{"formula": "cubic HfNiGe", "sg": "F-43m", "case": "neutral Ni vacancy defect, 24-atom simulation cell", "xc": "DFT-LDA", "calculated energy gap between occupied and unoccupied states [eV]": 0.128}
{"formula": "monoclinic FeOs2RuAl8", "sg": "Pm", "xc": "r2SCAN+rVV10", "magnetic moment per atom [Bohr magnetons per atom]": 0.11}
{"formula": "tetragonal CaRhAsF", "sg": "P4/nmm", "case": "neutral Ca vacancy defect, 32-atom cell, chemical potentials of the pure elements", "xc": "r2SCAN+SOC", "remark": "doubtful: it includes the strain energy of another functional's geometry", "formation energy E_f [eV]": 2.91}
{"formula": "hexagonal ThTl2F6", "sg": "P-62m", "case": "neutral Tl self-interstitial, 27-atom simulation cell", "xc": "r2SCAN meta-GGA", "calculated energy gap between occupied and unoccupied states [eV]": 0.000}
{"formula": "Ta2WS5Se", "sg": "Cm", "case": "sheet, 1 layer", "xc": "r2SCAN-L", "remark": "doubtful", "workfunction [eV]": 5.73}
{"formula": "orthorhombic YScInN3(010) surface", "sg": "Pmmn", "case": "7.1 Å thick", "xc": "HSE06 hybrid DFT", "specific surface energy [J/m^2]": 0.99}
{"formula": "orthorhombic Ti7VSi8", "sg": "Pmmm", "case": "Hf at the Ti position (site 5 of 5), with 14.3% hafnium", "xc": "r2SCAN meta-GGA", "lattice parameter a [Å]": 4.184, "b [Å]": 7.284, "c lattice constant [Å]": 7.627, "mean dopant-site bond length (CN = 12) [Å]": 2.793, "volume change per atom [%]": 2.596}
{"formula": "monoclinic YFe2O4", "sg": "P2/m", "case": "Ga at the Fe position, 1-in-8 replacement", "xc": "HSE06 hybrid DFT", "remark": "doubtful: the cells may differ in a second way, such as a distortion that only some of them made, so their differences needn't come from the stated change", "calculated largest Eg near the Fermi energy [eV]": 1.456, "calculated energy gap between occupied and unoccupied states [eV]": 1.456, "highest spin moment of any atom [μ_B]": 4.036}
{"formula": "monoclinic La3Ru2Cu4(110) surface", "sg": "C2/m", "case": "7.8 Å thick", "xc": "DFT (PBEsol)", "calculated E_gap [eV]": 0.00}
{"formula": "rhombohedral Mg3Zn5O8", "sg": "R3m", "xc": "HSE06 hybrid DFT", "calculated largest Eg near the Fermi energy [eV]": 2.842, "calculated energy gap between occupied and unoccupied states [eV]": 2.842}
{"formula": "ZnSiO3", "sg": "Ibam", "xc": "HSE06 hybrid DFT", "lattice parameter a [Å]": 9.396, "b [Å]": 10.91, "c lattice constant [Å]": 5.470}
{"formula": "AgBC4N4", "sg": "P-43m", "case": "Pt substituting for B, 1 in 4", "xc": "r2SCAN meta-GGA", "substitution energy [eV]": 2.63}